Simulation summary

1. tin silicide SnSi3 [P-6m2]: optPBE-vdW volume 24.2 Å³/atom
2. Zr2TiNi intermetallic [P4/mmm]: SOGGA volume 17.5 Å³/atom
3. RbCd4P2As [P4/mmm]: HSE volume 26.6 Å³/atom
4. LuH2I [R-3m]: optPBE-vdW volume 17.3 Å³/atom
5. yttrium hafnium niobium oxide YHf2NbO8 [I-4]: r2SCAN+rVV10 volume 11.5 Å³/atom
6. indium gallium nitride In2GaN3 [P-3m1], -1.5% strain applied along the [0001] axis: LDA volume 11.1 Å³/atom
7. L12 PtPd3: r²SCAN volume 15.0 Å³/atom
8. Mg4IrAgGe2 [P-6m2]: LDA volume 17.7 Å³/atom
9. potassium silver oxide KAgO2 [C2/c]: LDA volume 18.4 Å³/atom
10. yttrium platinum phosphide YPtP2 [I-4m2]: HSE volume 18.4 Å³/atom
11. zinc silicide Zn2Si [Fm-3m], (001)-plane biaxial strain: +2%: HSE volume 17.5 Å³/atom
12. AlPSSe3 [P1]: GGA-PBEsol volume 24.6 Å³/atom
13. cesium rubidium bismuth fluoride CsRb2BiF6 [R3]: r2SCAN+D3(BJ)-ATM volume 22.5 Å³/atom
14. GeBiTe3 [R-3], +3% strain applied along the [1-100] axis: r2SCAN+D3(BJ) volume 34.3 Å³/atom
15. cobalt indium carbide Co3InC [Pm-3m]: HSE (remark: doubtful: a missing or small moment may come from starting with too little spin, or none) volume 10.7 Å³/atom
16. CaPd2SiAs [Fmm2]: OFR2 volume 17.7 Å³/atom